GFN1-xTB (tight binding) predicts that CuAgI2 (space group P-4m2) (remark: doubtful: the cell and its end members may not have kept one structure) has a mixing enthalpy with respect to F4̄3m CuI and F4̄3m AgI of -8.269 meV/atom.